First-principles data

HSE06 gives ZrVN2 (P-3m1) a calculated band gap of 0.0 eV.